1. MoV5 (space group Cmmm): vdW-DF3-opt2 density of states within about 0.2 eV of the Fermi energy 1.441 states/eV per atom
2. CdGeO4Pb (space group Pmc21, no. 26), +0.8% biaxial strain in the (100) plane: HSEsol+SOC E_strain 0.857 meV per atom, mean in-plane stress (negative in compression) 1.257 GPa
3. Ag2PbSe2Te (space group Cmc21, no. 36): PBEsol bulk modulus 47 GPa
4. Ge4Nb3TiZr4 (space group I-42m, no. 121): MACE-MPA-0 (machine-learned potential) V/N 18.6 A^3/atom
5. LuLi5F8 (space group I-4m2): r2SCAN (remark: doubtful: two programs disagree under PBEsol) theoretical energy gap 8.27 eV
6. HfTi2GeO8 (space group Cmm2): r2SCAN (remark: without LO-TO splitting) highest Γ-point phonon frequency 817 cm-1
7. Pb2S2SeSn (space group I4/mmm, no. 139): SCAN theoretical energy gap 0.00 eV
8. PdCu3 (space group P63/mmc): PBEsol room-temperature resistivity 3.1 micro-ohm cm
9. BiOS2Sc (space group Ima2, no. 46): vdW-DF3-opt1 (remark: doubtful) m_e* 0.24 m₀
10. C4Ti4V (space group I4/m, no. 87): HSE06 formation energy from the elements -0.91 eV per atom
11. Hg4Mg2S3Se3 (space group P2/m, no. 10): r2SCAN density of states within about 0.4 eV of the Fermi energy 0.218 states/eV per atom
12. BaMg2SbBi (space group P3m1): PBEsol C13 21.99 GPa, C33 64.33 GPa, C44 27.44 GPa, Voigt-Reuss-Hill Poisson ratio ν_VRH 0.235, longitudinal sound velocity v_l (polycrystalline) 3.633 km s⁻¹, polycrystalline transverse sound velocity 2.139 km s⁻¹
13. Mg2Zn3CdSe4Te2 (space group P1): PBEsol polycrystalline shear modulus in the Voigt-Reuss-Hill approximation 19.07 GPa, Hill Young's modulus E_H 50.90 GPa, ω_max(Γ) of the simulation cell 287.0 cm-1, ΔH_mix relative to MgZn2Se2Te (Cm) and MgCd2Se2Te (Cm) 0.109 meV per atom, Voigt-Reuss-Hill Poisson ratio ν_VRH 0.334, longitudinal sound velocity v_l (polycrystalline) 3.971 km s⁻¹
14. ordered TiW0.5Mo0.5SSe3 (space group Pmm2, no. 25), +1% biaxial strain in the (010) plane: r²SCAN+D3(BJ) lowest zone-center optical phonon frequency (negative if imaginary) 22.68 cm-1
15. scandium(III) selenide (Sc2Se3) (space group C2/m, no. 12): LDA V/N 22.7 A^3/atom
16. F2O6P2Te (space group P-3, no. 147), +1% biaxial strain in the (0001) plane, other dimensions held: HSE06+D3 theoretical E_g^dir 5.064 eV, E_strain 0.092 meV per atom, mean in-plane stress (negative in compression) 0.643 GPa
17. AlInO3 (space group R3c, no. 161), on the lattice of BiAlO3: LDA theoretical E_g^dir 2.158 eV
18. ordered In0.25Ga0.25Al0.5P (space group P-42m, no. 111), +2.4% uniaxial strain along [001]: r2SCAN average Poisson strain -0.749 %
19. Ir5Mo (space group Cmmm, no. 65), at 8 GPa: HSE12s density of states within about 0.2 eV of the Fermi energy 0.477 states/eV per atom
20. Ba2ReH7 (space group Cm), -0.8% biaxial strain in the (001) plane: r2SCAN (remark: without LO-TO splitting) highest Γ-point phonon frequency 2023 cm-1
21. HfO12Sn3Zn4 (space group P-1, no. 2): PBEsol mean high-frequency relative permittivity 5.058, mean long-wavelength refractive index 2.249
22. white tin (tin), +1% biaxial strain in the (110) plane: r2SCAN density of states within about 0.2 eV of the Fermi energy 0.452 states/eV per atom, mean Fermi speed 12.99 10⁵ m/s, unscreened plasma energy averaged over polarisation directions 8.862 eV, bulk resistivity × MFP, directional mean 8.933 10⁻¹⁶ Ω m², E_strain 1.705 meV per atom, mean in-plane stress (negative in compression) 1.053 GPa
23. Hg2MgTe6Zn3 (space group P3m1, no. 156), -2.4% uniaxial strain along [0001]: HSE06 lowest zone-center optical phonon frequency (negative if imaginary) 17.41 cm-1
24. CoRuTa (space group P63/mmc, no. 194), +1.5% uniaxial strain along [0001]: r2SCAN (remark: without LO-TO splitting) highest Γ-point phonon frequency 259 cm-1